According to r²SCAN, MoB [I41/amd] (remark: not checked against measurements) has a square of the intraband plasma energy along the a axis of 35.0 eV² and a squared Drude plasma frequency (ħω_p)² along c of 23.1 eV².
At the r²SCAN level, LiRh3 [Imm2, #44] (remark: not checked against measurements) shows a square of the intraband plasma energy along the a axis of 66.6 eV², a bb component of the squared intraband plasma frequency, (ħω_p,bb)² of 25.0 eV² and a squared Drude plasma frequency (ħω_p)² along c of 39.7 eV².
According to RPBE, LuAlSi [Cmcm, #63] (remark: not checked against measurements) has a square of the intraband plasma energy along the a axis of 27.4 eV², a bb component of the squared intraband plasma frequency, (ħω_p,bb)² of 11.1 eV² and a squared Drude plasma frequency (ħω_p)² along c of 18.8 eV².
According to r2SCAN+SOC, LaCu2Si2 [I4/mmm] (remark: not checked against measurements) has a square of the intraband plasma energy along the a axis of 24.7 eV² and a squared Drude plasma frequency (ħω_p)² along c of 26.0 eV².